First-principles data

Ca2Ag3InGa4 in P-4m2, No. 115 by r²SCAN => elastic constant (C11) 85.7 GPa, elastic constant (C12) 45.7 GPa, elastic constant (C13) 56.9 GPa, elastic constant (C33) 98.6 GPa, elastic constant (C44) 22.9 GPa, elastic constant (C66) 25.5 GPa
SrMgRh2Ge2 in P4mm, No. 99 by r²SCAN => bulk modulus 66 GPa
Ba2MgPd4In3 in P-4m2, No. 115 by r²SCAN => colour CIELAB (L*) 84, colour CIELAB (a*) -3, colour CIELAB (b*) 22, colour CIELAB (C*) 22
La3Y2Pd2 in C2/m by r²SCAN => magnetisation 0.026 T, spin polarisation at Fermi level 0.0 %
Na2Pd3O7 in P-1, No. 2 by r²SCAN => mean Bader charge (Na) 0.89 e, mean Bader charge (Pd) 1.48 e, mean Bader charge (O) -0.89 e
Pt3AuZn6 in P21/m, No. 11 by r²SCAN => formation energy -0.4 eV/atom
NaCa3IrO6 in R-3c, No. 167 by r²SCAN => mean Bader charge (Na) 0.85 e, mean Bader charge (Ca) 1.59 e, mean Bader charge (Ir) 1.91 e, mean Bader charge (O) -1.25 e
Cu(O2)(SeO3) in P21/c, No. 14 by HSE06 => sizes of the largest moments within atomic spheres (Cu) 0.76 μB, sizes of the largest moments within atomic spheres (O) 0.56 μB
TaVTe3 in C2/m by r2SCAN+rVV10 => states at the Fermi level per eV per atom of its element (Ta 5d) 0.14, states at the Fermi level per eV per atom of its element (V 3d) 0.32, states at the Fermi level per eV per atom of its element (Te 5s) 0.003, states at the Fermi level per eV per atom of its element (Te 5p) 0.047
MgAg2ZnGa in P3m1, No. 156 by r²SCAN => reflectance (450 nm) 70 %, reflectance (550 nm) 60 %, reflectance (633 nm) 57 %, reflectance (650 nm) 56 %
Y4C2SbS in P-6m2, No. 187 by r²SCAN => mean interband ε2 from 800 to 2500 nm 11
Ta5Mn4Rh in P4/mmm by r²SCAN => reflectance (450 nm) 56 %, reflectance (550 nm) 57 %, reflectance (633 nm) 57 %, reflectance (650 nm) 56 %
ScPoBr in Pmmn by r2SCAN+rVV10 => energy above hull 32 meV/atom, cohesive energy 4.17 eV/atom, density 5.84 g/cm³, formation energy with spin-orbit coupling -1.390 eV/atom
C4H6NiO6 in P21/c, No. 14 by r2SCAN+U+rVV10 => formation energy -0.9 eV/atom
Ta2ZnAl in Amm2, No. 38 by r²SCAN => nearest neighbours (Zn–Al) 2.49 Å, nearest neighbours (Ta–Zn) 2.75 Å, nearest neighbours (Ta–Al) 2.77 Å
MgSn(AsO4)2 in C2/m, No. 12 by r²SCAN => formation energy -1.8 eV/atom
V2NiRh in P4/mmm, No. 123 by r²SCAN => mean Bader charge (V) 0.91 e, mean Bader charge (Ni) -0.65 e, mean Bader charge (Rh) -1.16 e
ScRuAl in I4mm, No. 107 by HSE06 => calculated band gap 0.4 eV
Zr2MnZn in P4/mmm, No. 123 by r²SCAN => volume 19 Å³/atom
Sc2PtCu2AuAl2 in P-4m2 by r²SCAN => permittivity at 633 nm (ε1) -7.9, permittivity at 633 nm (ε2) 12
PtSnGe in F-43m, No. 216 by r²SCAN => reflectance (450 nm) 59 %, reflectance (550 nm) 53 %, reflectance (633 nm) 52 %, reflectance (650 nm) 52 %
NbWSeS3 in Pm, No. 6 by r2SCAN+rVV10 => plasma frequency 2.09 eV, rms Fermi velocity 2.95 ×10⁵ m/s, resistivity times mean free path 34.1 ×10⁻¹⁶ Ω m², lowest plasma frequency 0.40 eV, highest plasma frequency 3.01 eV, resistivity times mean free path along best axis 16.8 ×10⁻¹⁶ Ω m²
Sc8Ru2Zn in Imm2, No. 44 by r²SCAN => mean interband ε2 from 800 to 2500 nm 29
Tl3CdMn2Cl9 in P-3m1, No. 164 by r2SCAN + SOC => magnetic anisotropy constant -0.0090 MJ/m³, magnetic anisotropy energy -0.011 meV per magnetic atom